DFT results

At the transition-state theory on HSE06-D3(BJ)//r²SCAN+rVV10 level, the reaction OH* + BuSH → SBu* + H2O (BuSH = butanethiol) on Si0.5Ge0.5(100), with OH on each dimer's Si and H on its Ge, on alternate sides of the row (1.22 nm² periodic slab, gas held at 10 Pa) (remark: r2SCAN+rVV10 missed its lab check on sticking probabilities; one random arrangement of the alloy; with estimated vibrations) shows an Arrhenius activation energy referenced to the adsorbed state at 250 °C of 1.35 eV, a log k (base 10, k in s⁻¹) for the surface reaction from the adsorbed state at 250 °C of -1.4, a log10 kr (reverse reaction, kr in s⁻¹) at 250 °C of 0.4 and a decadic logarithm of the reaction probability per incident molecule at 250 °C of -12.6. At the HSE06 on r²SCAN geometries level, an O atom (bonded to 1 In and 3 Zn at 1.93 to 2.26 Å) in amorphous In-Zn oxide (In:Zn = 1:3) (defect-free, quenched sample 3) (remark: such values missed their lab check; a learned potential made the glass) shows a ¹⁷O quadrupole coupling constant (C_Q) of -2.37 MHz. At the RPBE-D3//r²SCAN+rVV10 level, SiH3(NMe2) adsorbed on α-cristobalite SiO2(101) with 4.9 Si-CH3 per nm² (0.61 intact molecules per nm²) (remark: not checked against measurements) shows a binding energy to the surface (negative if bound) of -0.38 eV. According to DFT (r2SCAN), a B interstitial (B(i)) in rutile (TiO2) has a minimum B–O interatomic distance in charge state +3 of 1.49 Å and a minimum B–O interatomic distance in charge state +2 of 1.48 Å. According to rev-vdW-DF2 with HSE06 band edges, a Ge-on-P substitution (GeP) in Ga1 P1 (each chemical potential set to the energy per atom of the pure element) (remark: not checked against measurements) has a defect formation energy at mid-gap of 1.21 eV and a defect charge state q (EF at midgap) of -1 e. According to optB88-vdW//rev-vdW-DF2, Ti(NH3)Cl4* → TiCl4* + NH3* on N/Ti-terminated TiN(100) (remark: the same calculation in rev-vdW-DF2 missed its lab check; only an estimate, as no saddle converged) has a forward activation barrier from the adsorbed reactant of 0.89 eV. At the r²SCAN+rVV10 level, polar orthorhombic (space group No. 29) Hf0.5Zr0.5O2 co-substituted with Y (6.25% of cation sites) and Ti (3.12% of cation sites) plus compensating O-site vacancies (1.56% of O sites) (fully relaxed, single Zr15Hf14Y2TiO63 SQS) shows an εr^S (static, mean) of 24.3, an ε11^S (static, a = long axis) of 20.5, a constant-strain static dielectric constant, b-axis component of 24.9 and a static k value along the polar c axis at fixed strain of 27.4. At the a collision-limit estimate on ωB97M(2)//PBE0-D3(BJ) with Lindemann falloff level, the gas-phase reaction NbBr3 → NbBr2 + Br (remark: not checked against measurements) shows a log10 of the upper limit to the rate constant in s⁻¹ at 300 °C in 100 Pa of N2 of -18.4. According to DFT (r2SCAN), an O atom (bonded to 1 Ga and 3 Zn; 2.72 Å from the defect) at an O vacancy holding one H (charge -1; as H on metal; the missing O was bonded to 2 Ga and 1 Zn; nearest metals Ga at 1.7 Å, Zn at 1.8 Å, Ga at 2.5 Å, Zn at 3.1 Å and Zn at 3.3 Å) in amorphous Ga-Zn-O with Ga:Zn = 1:5 (remark: not checked against measurements; a learned potential made the glass; metals trap two of the electrons, and in HSE06 such forms are almost never as stable as charge +1; without the cell's charged background, about 0.2 eV higher per unit of positive charge; with the core hole its sign may differ) has an initial-state O 1s core-level binding energy shift relative to the O average in the defect-free film of -0.06 eV and an O 1s binding energy shift without final-state effects, relative to the same atom in the absence of the defect of -0.54 eV. At the HSE06 on r²SCAN geometries level, an O atom (bonded to 1 In and 3 Zn; 3.41 Å from the defect) at interstitial H (charge +1; as a hydroxyl; nearest metals Zn at 2.3 Å, Ga at 2.5 Å, Zn at 2.5 Å, In at 2.6 Å and Zn at 2.9 Å) in amorphous In-Ga-Zn-O (In:Ga:Zn = 1:1:4) (remark: such values missed their lab check; a learned potential made the glass; includes a lasting rearrangement of the glass) shows a ¹⁷O quadrupole coupling constant (C_Q) of -2.78 MHz. According to PBEsol + Boltzmann transport with a constant relaxation time, Ni1 P1 Sc1 (space group Pnma) (r2SCAN cell and atomic positions, with c > a > b) (remark: the same calculation in r2SCAN missed its lab check on Hall coefficients for a constant mean free path; its Fermi surface is small, so slight doping could change this greatly; the mean Hall coefficient's sign depends on the scattering that is assumed; so anisotropic that a polycrystal's value can lie far from the mean) has a normal Hall coefficient at 295 K (low field along a, negative for n-type conduction) of -266 ×10⁻¹⁰ m³/C, a low-field ordinary Hall constant at 295 K for a field applied along the b direction (positive if hole-like) of 96.3 ×10⁻¹⁰ m³/C, an ordinary Hall coefficient R0 in the low-field limit (T = 295 K, H ∥ c, negative for electrons) of 282 ×10⁻¹⁰ m³/C and an ordinary RH at 295 K (low-field limit, directional average, negative if electron-like) of 37.5 ×10⁻¹⁰ m³/C. According to optB86b-vdW on r²SCAN geometries, a Zn-on-Ta substitution (ZnTa) in Si2 Ta1 (space group P6_222) (chemical-potential range limited by precipitation of the pure elements or by vacancies forming spontaneously, without other compounds as competing phases) (remark: not checked against measurements) has a solution energy of Zn under Ta-rich conditions, relative to bulk Zn of 3.54 eV and a solution energy of Zn under Si-rich conditions, relative to bulk Zn of 2.18 eV.